DFT results

Calculations on an In atom (bonded to 5 O; 3.29 Å from the defect) at an O vacancy holding one H (charge +1; as H on metal; the missing O was bonded to 2 In and 1 Ga; nearest metals In at 2.0 Å, In at 2.2 Å, Ga at 2.9 Å, In at 3.3 Å and In at 3.9 Å) in In-Ga-Zn oxide (amorphous, 4:1:1 metal atomic ratio) with HSE06 on r2SCAN geometries (remark: such values missed their lab check, which had only other elements; a learned potential made the glass; includes a lasting rearrangement of the glass) yield a ¹¹⁵In quadrupolar coupling constant C_Q of 125 MHz.
With LAK on r2SCAN geometries, we obtain for an In atom (bonded to 4 O at 2.04 to 2.08 Å) in amorphous InGaZnO4 (cooled at 270 K/ps) (defect-free, quenched sample 5) (remark: such values missed their lab check, which had only other elements; a learned potential made the glass) a ¹¹⁵In quadrupolar coupling constant C_Q of -279 MHz.
With LAK on r2SCAN geometries, we obtain for an In atom (with a share of the trapped electrons; neighbours O at 2.10, 2.17, 2.31 and 2.37 Å; nearest metal In at 2.78 Å; 2.68 Å from the defect) at interstitial H (charge -1; as a hydroxyl; nearest metals Ga at 2.5 Å, In at 2.7 Å, Ga at 2.8 Å, In at 3.1 Å and Ga at 3.3 Å) in amorphous In-Ga oxide (In:Ga = 1:1) (remark: such values missed their lab check, which had only other elements; a learned potential made the glass; it may ionize in a larger cell; metals trap two of the electrons, and in HSE06 such forms are almost never as stable as charge +1; includes a lasting rearrangement of the glass; the sign means little, as η is near 1) a ¹¹⁵In quadrupolar coupling constant C_Q of -340 MHz and an asymmetry parameter of the nuclear quadrupole interaction of 0.85.
With HSE06 on r2SCAN geometries, we obtain for an In atom (bonded to 6 O; 2.55 Å from the defect) at an O vacancy holding two H (charge +2; as one H on metal and a hydroxyl; the missing O was bonded to 3 In; nearest metals In at 1.8 Å, In at 2.5 Å, In at 2.7 Å, Zn at 3.3 Å and In at 3.5 Å) in amorphous In-Ga-Zn oxide (In:Ga:Zn = 3:1:1) (remark: such values missed their lab check, which had only other elements; a learned potential made the glass) a ¹¹⁵In quadrupolar coupling constant C_Q of 100 MHz.